First-principles data

Within r2SCAN with spin-orbit coupling, O24P5Rh6V [Amm2] is found to have a r²SCAN band gap including spin–orbit coupling of 0.92 eV.